[DFT (r2SCAN)] Sc5GeO5 in C2/m: ε2^inter(0.5 eV) = 6.7, ε2^inter(0.75 eV) = 2.8, ε2^inter(1 eV) = 1.6, ε2^inter(1.25 eV) = 2.8, ε2^inter(1.5 eV) = 2.8, ε2^inter(2 eV) = 2.7
[DFT (r2SCAN)] Ca2RhPd3Ge4 in P-4m2: ε2^inter(3 eV) = 5.8, ε2^inter(5 eV) = 6.7
[DFT (r2SCAN)] CaHfIr2 in P4/mmm: ε2^inter(3 eV) = 7.8, ε2^inter(5 eV) = 12
[DFT (r2SCAN)] MoCrRuPt in Pmmm: ε2^inter(3 eV) = 28, ε2^inter(5 eV) = 8.1
[r2SCAN+rVV10] In2Bi in I4/mmm: ε2^inter(3 eV) = 12, ε2^inter(5 eV) = 2.2
[DFT (r2SCAN)] BaAg6Ge2 in P4/mmm: ε2^inter(3 eV) = 7.1, ε2^inter(5 eV) = 4.8
[DFT (r2SCAN)] Y2Ni3IrSi4 in P-4m2: ε2^inter(3 eV) = 12, ε2^inter(5 eV) = 8.1
[DFT (r2SCAN)] ordered SrIn2.5Ga1.5 in P-4m2: ε2^inter(3 eV) = 18, ε2^inter(5 eV) = 3.8
[DFT (r2SCAN)] YAgZn2 in Fm-3m: ε2^inter(3 eV) = 9.9, ε2^inter(5 eV) = 7.1
[DFT (r2SCAN)] Mg4Pd5Au in P4/mmm: ε2^inter(0.5 eV) = 60, ε2^inter(0.75 eV) = 28, ε2^inter(1 eV) = 18, ε2^inter(1.25 eV) = 14, ε2^inter(1.5 eV) = 14, ε2^inter(2 eV) = 12
[DFT (r2SCAN)] YScCu2 in P4/mmm: ε2^inter(0.5 eV) = 82, ε2^inter(0.75 eV) = 59, ε2^inter(1 eV) = 24, ε2^inter(1.25 eV) = 11, ε2^inter(1.5 eV) = 6.5, ε2^inter(2 eV) = 7.8
[DFT (r2SCAN)] LaRuAs2 in I4/mmm: ε2^inter(0.5 eV) = 29, ε2^inter(0.75 eV) = 33, ε2^inter(1 eV) = 28, ε2^inter(1.25 eV) = 23, ε2^inter(1.5 eV) = 25, ε2^inter(2 eV) = 17
[DFT (r2SCAN)] ordered Ba0.8Sr0.2Au in P4/mmm: ε2^inter(3 eV) = 3.0, ε2^inter(5 eV) = 5.7
[DFT (r2SCAN)] Sr3Ag7In2 in R-3m: ε2^inter(0.5 eV) = 152, ε2^inter(0.75 eV) = 67, ε2^inter(1 eV) = 39, ε2^inter(1.25 eV) = 25, ε2^inter(1.5 eV) = 20, ε2^inter(2 eV) = 9.9
[DFT (r2SCAN)] alpha-WC: ε2^inter(0.5 eV) = 3.3, ε2^inter(0.75 eV) = 3.7, ε2^inter(1 eV) = 4.7, ε2^inter(1.25 eV) = 7.4, ε2^inter(1.5 eV) = 9.1, ε2^inter(2 eV) = 10
[DFT (r2SCAN)] Y2PdPt in Pmc2_1: ε2^inter(0.5 eV) = 43, ε2^inter(0.75 eV) = 46, ε2^inter(1 eV) = 38, ε2^inter(1.25 eV) = 25, ε2^inter(1.5 eV) = 17, ε2^inter(2 eV) = 14
[DFT (r2SCAN)] Mo5Sb4 in I4/m: ε2^inter(3 eV) = 20, ε2^inter(5 eV) = 14
[DFT (r2SCAN)] Ta2Ru5B2As in P4/mbm: ε2^inter(0.5 eV) = 17, ε2^inter(0.75 eV) = 9.1, ε2^inter(1 eV) = 23, ε2^inter(1.25 eV) = 19, ε2^inter(1.5 eV) = 22, ε2^inter(2 eV) = 26
[DFT (r2SCAN)] SrAu2Ga2 in I4/mmm: ε2^inter(3 eV) = 5.3, ε2^inter(5 eV) = 6.2
[DFT (r2SCAN)] Mg2Ag8Ga in C2/m: ε2^inter(0.5 eV) = 116, ε2^inter(0.75 eV) = 56, ε2^inter(1 eV) = 26, ε2^inter(1.25 eV) = 14, ε2^inter(1.5 eV) = 9.4, ε2^inter(2 eV) = 6.2
[DFT (r2SCAN)] Ca2TiPt4Ge3 in P-4m2: ε2^inter(3 eV) = 9.4, ε2^inter(5 eV) = 8.3
[DFT (r2SCAN)] YbAu2 in I4/mmm: ε2^inter(3 eV) = 7.3, ε2^inter(5 eV) = 7.5
[DFT (r2SCAN)] BaPd in Pnma: ε2^inter(3 eV) = 11, ε2^inter(5 eV) = 3.7
[DFT (r2SCAN)] Pt3AgB in Imm2: ε2^inter(0.5 eV) = 12, ε2^inter(0.75 eV) = 37, ε2^inter(1 eV) = 38, ε2^inter(1.25 eV) = 32, ε2^inter(1.5 eV) = 27, ε2^inter(2 eV) = 18